First-principles data

α-TiPt; DFT-r2SCAN; density of states within about 0.4 eV of the Fermi level: 0.908 states/eV per atom
Ag (Fm-3m); DFT-PBEsol; density of states within about 0.4 eV of the Fermi level: 0.278 states/eV per atom; shear modulus (Hill average): 35.61 GPa; Young's modulus (Hill average): 97.21 GPa; elastic constant C11: 145.1 GPa; elastic constant C12: 107.2 GPa; elastic constant C44: 54.29 GPa; vs expt.: shear modulus = 30 GPa (fcc), Young's modulus = 79 GPa (fcc), C11 = 123 GPa, C12 = 93 GPa (cubic, single crystal, 298 K, adiabatic), C44 = 46 GPa (fcc, single crystal)
rock-salt HfC (Fm-3m); PW91; density of states within about 0.4 eV of the Fermi level: 0.145 states/eV per atom
orthorhombic Co3NiSi8 (cobalt nickel silicide) (Cmmm, #65); DFT (LDA); density of states within about 0.4 eV of the Fermi level: 0.250 states/eV per atom
triclinic NbWMo2S8 (niobium tungsten molybdenum sulfide) (P1, #1); vdW-DF-C09 (remark: doubtful); density of states within about 0.4 eV of the Fermi level: 0.243 states/eV per atom
orthorhombic Ta2WTiSi4 (tantalum tungsten titanium silicide) (Pmm2, #25), neutral point defect Ta_Ti, 32-atom cell; DFT-r2SCAN; density of states within about 0.4 eV of the Fermi level: 0.419 states/eV per atom
trigonal C3 Si20 Sn1 (P3m1, #156); DFT-PBE; density of states within about 0.4 eV of the Fermi level: 0.135 states/eV per atom
Ga2AlN2Sb (Cm); DFT-r2SCAN; density of states within about 0.4 eV of the Fermi level: 0.141 states/eV per atom